First-principles data

According to DFT-r2SCAN, beta-tridymite SiO2 (P63/mmc) (-1.2% uniaxial strain along [11-20]) (remark: doubtful) has an orientationally averaged effective hole mass (harmonic average) of 1.449 m0. At the PET-MAD-S 1.6 (machine-learned potential) level, TaNbCN (#123) (under biaxial strain of -2.4% in the (100) plane) shows a strain-induced change in total energy of 16.65 meV/atom and a mean in-plane stress (negative in compression) of -10.74 GPa. According to PBE+D3(BJ), SnGeS₂Te₂ (#6) (6 GPa) has an a-axis length of 5.654 Å, a unit-cell edge length b of 3.745 Å, a length of lattice vector c of 6.183 Å, a mass per unit volume of 6.521 g/cm3, a nearest-neighbor distance averaged over all atoms of 2.611 Å and a shortest bond length from S to its first coordination sphere of 2.376 Å. At the revTPSS level, Co₂PI (#187) shows a near-Fermi-level density of states (DOS, window half-width ≈ 0.2 eV) of 0.759 states/eV per atom and a ⟨vF⟩ of 3.063 10⁵ m/s.